Calculated properties

Formula & Symmetry & Case & Method & Remark & Result \\
\hline
monoclinic (P21/c) Hf0.5Zr0.5O2 with Ga on 6.25% of the cation sites, Sc on 6.25% of the cation sites and compensating vacancies on 3.12% of the O sites & - & stress-free, one quasi-random Hf14Zr14Ga2Sc2O62 cell & DFT (LDA) & not checked against measurements & calculated band gap (counting any defect levels) 3.64 eV \\
polar orthorhombic (Pca21) Hf0.5Zr0.5O2 with Si on 3.12% of the cation sites & - & stress-free, one Zr16Hf15SiO64 SQS, monodomain, 1 = long axis, 3 = polarization direction with fluorite as the nonpolar reference & DFT-PBEsol & not checked against measurements & piezoelectric constant e33 -1.23 C/m²; piezoelectric constant e31 -1.49 C/m²; piezoelectric constant e32 -1.53 C/m²; piezoelectric constant e15 -0.19 C/m²; piezoelectric constant e24 0.77 C/m² \\
BaIrIn2 & Cmcm, no. 63 & geometry optimized at the r²SCAN level, axis convention a < c < b & DFT-HSE06 & - & mean Fermi velocity 6.58 ×10⁵ m/s \\
amorphous In-Ga-Zn oxide (In:Ga:Zn = 4:1:1) & - & In atom (with a share of the trapped electrons; neighbours O at 2.22, 2.26, 2.30, 2.34 and 2.35 Å; nearest metal Zn at 2.60 Å; 2.82 Å from the defect) at interstitial H (charge -1; as a hydroxyl; nearest metals Zn at 2.5 Å, In at 2.8 Å, In at 2.8 Å, Ga at 3.0 Å and Ga at 3.1 Å) & HSE06 ΔSCF on r2SCAN geometries & not checked against measurements; a learned potential made the glass; it may ionize in a larger cell; metals trap two of the electrons, and in HSE06 such forms are almost never as stable as charge +1; without the cell's charged background, about 0.2 eV higher per unit of positive charge & core-level In 3d binding-energy shift (relative to its element's mean in the defect-free film) -0.58 eV \\